DFT results

- cubic AgBC4N4 (P-43m): DD-PBE0 calculated widest band gap in the vicinity of the Fermi level 8.673 eV, calculated gap between the highest occupied and lowest unoccupied levels 8.673 eV
- rhombohedral Ir3Co(11-20) (R-3m), 4.0 Å thin film: PBEsol DOS within ~0.2 eV of E_F 1.399 states/eV per atom, spin polarization ratio near the Fermi energy 7.46 %, maximum atom-resolved spin moment 1.782 μB
- orthorhombic MgAlGaGeN4 (Ima2): PBEsol onset of the high-absorption region (α ≥ 10/μm) 3.601 eV, 589 nm reflectivity 18.08 %, n(589 nm) 2.474, extinction coefficient k at 589 nm 0.110, n(193 nm) 2.817, extinction coefficient k at 193 nm 1.377
- GeTe2 (I-42d), (110) surface, 8.2 Å film: r2SCAN (remark: doubtful: it includes the strain energy of another functional's geometry) surface formation energy 0.5 J/m^2